Calculated properties

crystal	system	method	C 1s XPS peak position on a Fermi-referenced binding-energy scale calibrated with one measured line [eV]
H_fcc/Ru(0001) at θ_H = 1	C atom (bonded to O, and to Ru of the surface) of intact adsorbed CO, surface coverage 0.99 nm⁻²	PBEsol ΔSCF on r²SCAN+rVV10 geometries	286.07